First-principles data

Q: What does r2SCAN meta-GGA give for La2Cu2Al in P4/mbm?
A: The reflectance (450 nm) is 54 %, the reflectance (550 nm) is 53 %, the reflectance (633 nm) is 52 % and the reflectance (650 nm) is 53 %.